| crystal | symmetry | case | method | result |
|---|---|---|---|---|
| monoclinic HfO2 | P21/c | Ca on Hf's site next to a vacancy of O, charge -1, spin 1/2, on the O site with 3 Hf at a mean 2.08 Å, about C1 symmetry | HSE06 | summed spin population Σρ(Ca) 0.12 electrons; summed spin population Σρ(Hf) 0.57 electrons; summed spin population Σρ(O) 0.30 electrons |
| alpha-gallium(III) nitride | - | Ca replacing Ga neighboring Ca replacing Ga, spin-1/2 center with charge -1, near-Cs symmetry | HSE06 | summed spin population Σρ(Ca) 0.05 electrons; summed spin population Σρ(Ga) -0.01 electrons; summed spin population Σρ(N) 0.96 electrons |